Formula	Symmetry	Theory	VRH shear modulus G [GPa]	VRH-averaged elastic modulus E [GPa]	C11 [GPa]	C12 [GPa]	C13 [GPa]	C33 [GPa]
AuCu6Si	P-6m2	PET-MAD-S 1.6 (machine-learned potential)	52.65	141.2	222.9	119.6	100.7	244.1